| formula | symmetry | case | theory | remark | DOS within ~0.4 eV of E<sub>F</sub> [states/eV per atom] |
|---|---|---|---|---|---|
| Y8GaSb3Te4 | R-3m | neutral Ga-on-Sb antisite, 32-atom cell | r²SCAN | - | 0.276 |
| Yb<sub>2</sub>AgAuIn<sub>4</sub> | Amm2, No. 38 | - | r²SCAN | doubtful: two programs disagree under PBEsol | 3.381 |